Ge in #227, recoil event initiated on the germanium sublattice, E_PKA = 17.2 eV, one run, T = 0 K, 144 atoms, CN = 4 (Ge), initial velocity along [-1 -0.52 -0.09], 43° off the PKA→bonded neighbor vector, impact parameter b = 1.2 Å to Ge 3.8 Å ahead / r2SCAN molecular dynamics / number of vacant Ge sites left: 1 / number of atoms left out of place (interstitial, shifted or on another element's site): 1 / number of atoms that took a like atom's site: 2 / final distance of the struck atom from its site: 4.5 Å